First-principles data

1. amorphous-phase InGaZnO4, O atom (bonded to 1 In and 3 Zn; to 1 In and 2 Zn without the defect; 3.10 Å from the defect) at an O vacancy (charge +2; the missing O was bonded to 1 In and 2 Ga; nearest metals In at 2.1 Å, Ga at 2.6 Å, Ga at 2.7 Å, Ga at 2.8 Å and Zn at 3.0 Å): r2SCAN meta-GGA (remark: such values missed their lab check; a learned potential made the glass; includes a lasting rearrangement of the glass) C_Q (e²qQ/h) of ¹⁷O -3.86 MHz, asymmetry parameter of the nuclear quadrupole interaction 0.73